DFT results

With transition-state theory on r²SCAN+rVV10, we obtain for the reaction [C5H13O2Si]* + Ru(tmm)(CO)3 → [C5H13O2Si]Ru(tmm)(CO)2* + CO (Ru(tmm)(CO)3 = tricarbonyl(trimethylenemethane)ruthenium) at a full inhibitor layer of trimethoxy(propyl)silane (bound by Si(nPr)(OMe)3 + H* → SiC5H13O2* + CH4O; 1.6 per nm²) on amorphous Ta₂O₅ surface with an OH density of 4.7 nm⁻² (1.27 nm² cell, gas at 10 Pa) (remark: not checked against measurements; an unconfirmed saddle; one patch of a glass that a learned potential made; the slab has a lower form; with estimated vibrations) a log10 of the net rate per site in s⁻¹, ignoring competing reactions (150 °C) of -15.5, a log10 of the net rate per site in s⁻¹, ignoring competing reactions (250 °C) of -12.6 and a log10 of the net rate per site in s⁻¹, ignoring competing reactions (350 °C) of -10.7.
Calculations on the reaction C5H15N2Si* + H* → CH4 + C4H12N2Si* at a full inhibitor layer of tris(dimethylamino)(methyl)silane (bound by SiMe(NMe2)3 + H* → SiC5H15N2* + C2H7N; 1.8 per nm²) on amorphous Al₂O₃ surface with an OH density of 7.2 nm⁻² (1.11 nm² cell) with transition-state theory on optB88-vdW//r²SCAN+rVV10 (remark: r2SCAN+rVV10 missed its lab check on layers' densities and losses; one patch of a glass that a learned potential made; the slab has a lower form; with estimated vibrations) yield a log10 of the net rate per site in s⁻¹, ignoring competing reactions (150 °C) of -4.2, a log10 of the net rate per site in s⁻¹, ignoring competing reactions (250 °C) of -0.7, a log10 of the net rate per site in s⁻¹, ignoring competing reactions (350 °C) of 1.6 and a log10 of the net rate per site in s⁻¹, ignoring competing reactions (450 °C) of 3.4.
Calculations on the reaction O-[C3H9Si]* + HfCpCl3 → O-Hf(C5H5)Cl2* + [C3H9Si]Cl (HfCpCl3 = trichloro(cyclopentadienyl)hafnium) at a full inhibitor layer of (dimethylamino)trimethylsilane (bound by SiMe3(NMe2) + H* → SiC3H9* + C2H7N; 2.5 per nm²) on amorphous HfO2 with 6.7 OH per nm² (1.19 nm² cell, gas at 10 Pa) with transition-state theory on optB88-vdW//r²SCAN+rVV10 (remark: not checked against measurements; from a constrained structure, not a true saddle; one patch of a glass that a learned potential made; the products lie above the transition state; with estimated vibrations) yield a log10 of the net rate per site in s⁻¹, ignoring competing reactions (150 °C) of -0.5, a log10 of the net rate per site in s⁻¹, ignoring competing reactions (250 °C) of -0.7 and a log10 of the net rate per site in s⁻¹, ignoring competing reactions (350 °C) of -0.9.
With transition-state theory on r²SCAN+rVV10, we obtain for the reaction NH2* + PhCOOH → C7H5O2* + NH3 (PhCOOH = benzoic acid) on amorphous Si₃N₄ film surface with NH₂ and NH site densities of 4.3 and 4.3 nm⁻², respectively (1.16 nm² cell, gas at 10 Pa) (remark: this method missed its lab check on sticking probabilities; its edge-sharing tetrahedra may be unusually reactive; one patch of a glass that a learned potential made; the slab has a lower form) a log10 of the net rate per site in s⁻¹, ignoring competing reactions (150 °C) of 0.7, a log10 of the net rate per site in s⁻¹, ignoring competing reactions (250 °C) of 0.4, a log10 of the net rate per site in s⁻¹, ignoring competing reactions (350 °C) of 0.1 and a log10 of the net rate per site in s⁻¹, ignoring competing reactions (450 °C) of 0.0.
Calculations on the reaction O-H* + Ru(EtCp)2 → O-Ru(EtCp)* + EtCpH (Ru(EtCp)2 = bis(ethylcyclopentadienyl)ruthenium) at a full inhibitor layer of trimethoxy(propyl)silane (bound by Si(nPr)(OMe)3 + H* → SiC5H13O2* + CH4O; 2.0 per nm²), less one molecule per cell, on amorphous WO₃ slab with a surface OH density of 4.1 per nm², modeling the native oxide on tungsten (1.46 nm² cell, gas at 10 Pa) with transition-state theory on r²SCAN+rVV10 (remark: not checked against measurements; from a constrained structure, not a true saddle; one patch of a glass that a learned potential made; with estimated vibrations) yield a log10 of the net rate per site in s⁻¹, ignoring competing reactions (150 °C) of -6.9, a log10 of the net rate per site in s⁻¹, ignoring competing reactions (250 °C) of -4.7 and a log10 of the net rate per site in s⁻¹, ignoring competing reactions (350 °C) of -3.3.
Calculations on the reaction [CH3S]* + MoO2Cl2 → Cl* + [CH3S]MoO2Cl at a full inhibitor layer of methanethiol (bound by MeSH → CH3S* + ½ H2; 7.8 per nm²) on clean molybdenum (110) surface (1.54 nm² cell, gas at 10 Pa) with transition-state theory on optB88-vdW//r²SCAN+rVV10 (remark: not checked against measurements; an unconfirmed saddle; the adsorbed precursor is ionized, so this holds only at about one per cell; with estimated vibrations) yield a log10 of the net rate per site in s⁻¹, ignoring competing reactions (250 °C) of -9.2, a log10 of the net rate per site in s⁻¹, ignoring competing reactions (400 °C) of -7.4 and a log10 of the net rate per site in s⁻¹, ignoring competing reactions (550 °C) of -6.2.
Calculations on the reaction Ru(chd)(CO)3 → C9H7O3Ru* + H* (by C-H scission; Ru(chd)(CO)3 = tricarbonyl(1,3-cyclohexadiene)ruthenium) at a full inhibitor layer of trimethoxy(propyl)silane (bound by Si(nPr)(OMe)3 → SiC6H15O3* + ½ H2; 1.9 per nm²) on bare Ru(0001) (1.57 nm² cell, gas at 10 Pa) with transition-state theory on optB88-vdW//r²SCAN+rVV10 (remark: not checked against measurements; an unconfirmed saddle; no path to this product was searched; the inhibitors move aside, over an unknown barrier; with estimated vibrations) yield a log10 of the net rate per site in s⁻¹, ignoring competing reactions (150 °C) of -13.7, a log10 of the net rate per site in s⁻¹, ignoring competing reactions (250 °C) of -11.9 and a log10 of the net rate per site in s⁻¹, ignoring competing reactions (350 °C) of -10.6.
Calculations on the reaction Ru(PhEt)(Et-chd·H)* + H2 → RuH(PhEt)* + Et-chd·H2 on SiO₂ (amorphous, 4.1 OH/nm²) with the adsorbate from O-H* + Ru(PhEt)(Et-chd) → O-Ru(PhEt)(Et-chd·H)* (1.45 nm² cell, gas at 10 Pa) with transition-state theory on HSE06-D3(BJ)//r²SCAN+rVV10 (remark: not checked against measurements; a higher saddle may lie on the way; a lower path may exist; one patch of a glass that a learned potential made; the precursor's own reaction is doubtful; the slab has a lower form) yield a log10 of the net rate per site in s⁻¹, ignoring competing reactions (150 °C) of -2.9, a log10 of the net rate per site in s⁻¹, ignoring competing reactions (250 °C) of -1.7, a log10 of the net rate per site in s⁻¹, ignoring competing reactions (350 °C) of -0.9 and a log10 of the net rate per site in s⁻¹, ignoring competing reactions (450 °C) of -0.3.
With transition-state theory on rev-vdW-DF2//r²SCAN+rVV10, we obtain for the reaction Mo(NMe2)4 → C8H23MoN4* + H* (by C-H scission; Mo(NMe2)4 = tetrakis(dimethylamido)molybdenum) on clean tungsten (110) surface (1.13 nm² cell, gas at 10 Pa) (remark: this method missed its lab check on sticking probabilities; a lower, reacted state exists; other bonds change too; the adsorbed molecule has a nearly broken bond; with estimated vibrations) a log10 of the net rate per site in s⁻¹, ignoring competing reactions (150 °C) of 4.2, a log10 of the net rate per site in s⁻¹, ignoring competing reactions (250 °C) of 4.1, a log10 of the net rate per site in s⁻¹, ignoring competing reactions (350 °C) of 4.1 and a log10 of the net rate per site in s⁻¹, ignoring competing reactions (450 °C) of 4.1.
With transition-state theory on ωB97M-V//r²SCAN+rVV10, we obtain for the reaction HfCl4 → HfCl3* + Cl* on hydroxylated monoclinic ZrO2(-111), with 4.5 bridging OH per nm² (1.33 nm² cell, gas at 10 Pa) (remark: r2SCAN+rVV10 missed its lab check on sticking probabilities; an unconfirmed saddle; includes a rearrangement of the surface; the product can fall back, so it assumes a further step that takes 1 s; the product is barely a minimum; the saddle may be that of another motion; with estimated vibrations) a log10 of the net rate per site in s⁻¹, ignoring competing reactions (150 °C) of -16.7, a log10 of the net rate per site in s⁻¹, ignoring competing reactions (250 °C) of -13.5, a log10 of the net rate per site in s⁻¹, ignoring competing reactions (350 °C) of -11.3 and a log10 of the net rate per site in s⁻¹, ignoring competing reactions (450 °C) of -9.7.
Calculations on the reaction Ru(tmm)(CO)3 → Ru(CO)3* + tmm* (Ru(tmm)(CO)3 = tricarbonyl(trimethylenemethane)ruthenium) at a full inhibitor layer of butanethiol (bound by BuSH → C4H9S* + ½ H2; 6.1 per nm²) on bare Cu(111) (1.48 nm² cell, gas at 10 Pa) with transition-state theory on rev-vdW-DF2//r²SCAN+rVV10 (remark: not checked against measurements; a surface atom is drawn up, over an unknown barrier; from a constrained structure, not a true saddle; its electronic state is in doubt; the final products' energy is unknown; with estimated vibrations) yield a log10 of the net rate per site in s⁻¹, ignoring competing reactions (150 °C) of -53.8, a log10 of the net rate per site in s⁻¹, ignoring competing reactions (250 °C) of -43.6 and a log10 of the net rate per site in s⁻¹, ignoring competing reactions (350 °C) of -36.6.
With transition-state theory on r²SCAN+rVV10, we obtain for the reaction butanal → C4H7O* + H* (as an enolate) on Cu₂O(100) slab with 5.6 bridge-bonded OH per nm² (native Cu oxide model) (1.43 nm² cell, gas at 10 Pa) (remark: this method missed its lab check on sticking probabilities; a by-product's leaving isn't counted; a lower path may exist; the product can fall back, so it assumes a further step that takes 1 s; with estimated vibrations) a log10 of the net rate per site in s⁻¹, ignoring competing reactions (150 °C) of -10.5, a log10 of the net rate per site in s⁻¹, ignoring competing reactions (250 °C) of -11.1, a log10 of the net rate per site in s⁻¹, ignoring competing reactions (350 °C) of -11.7 and a log10 of the net rate per site in s⁻¹, ignoring competing reactions (450 °C) of -12.1.